Calculated properties

We ran r2SCAN ΔSCF on r2SCAN+rVV10 geometries on a C atom (bonded to 3 H and N; one of 6 alike) of intact adsorbed HfCp(NMe2)3 on amorphous SiO2 after drying, with 1.4 free OH/nm² and exposed, strained Si centers (surface coverage 0.69 nm⁻²) (remark: its lab check passed, but had no case like this; one small patch, and a learned potential made the glass; the surface is metastable, as it has a lower form; partly dissociated, with a bond stretched by over 18%) and found that its C 1s XPS peak position on a binding-energy scale zeroed at the adsorbate-free surface's vacuum level and calibrated with one measured line is 291.59 eV.

We ran PBEsol ΔSCF on r2SCAN+rVV10 geometries on a C atom (bonded to 3 H and C; one of 2 alike) of intact adsorbed iPrOH on fluorinated m-HfO2(-111) slab with 18.3 F atoms per nm² of surface (surface coverage 0.76 nm⁻²) (remark: its lab check passed, but had no case like this; the surface is metastable, as it has a lower form; a bond of the surface opens) and found that its C 1s XPS peak position on a binding-energy scale zeroed at the adsorbate-free surface's vacuum level and calibrated with one measured line is 291.00 eV.